Formula & Case & Theory & Remark & Segregation energy from the film's middle (negative if favorable) [eV per Ta] \\
\hline
freestanding (001)-oriented monoclinic Hf$_{0.5}$Zr$_{0.5}$O$_2$ (P21/c) thin film with a thickness of 6 cation layers & Hf and Zr in alternate planes, 2×1 cell, bare, doped with 1 Ta for Hf and 1 N for O per 53 Å² cell, dopants in the second cation layer at the face with the lower vacuum level before doping & PBEsol on r2SCAN+rVV10 geometries & the same calculation in r2SCAN+rVV10 missed its lab check & -0.069 \\
free-standing (101)-oriented anatase TiO$_2$ film (I41/amd, 6 cation layers thick) & 2×1, no adsorbates, 1 Ta_Ti + 1 N_O / 39 Å², dopants in the outermost cation layer & r2SCAN+rVV10 & this method missed its lab check & -0.286 \\